First-principles data

Compound, Space group, Case, Method, Result
SrAl2ZrO6, Imm2, biaxially strained by -0.8% in the (001) plane, PBE, average electron effective mass 1.24 m₀
HfZr5N6, Pmmm, -, PET-OMat-S (machine-learned potential), ΔE_f -1.82 eV atom⁻¹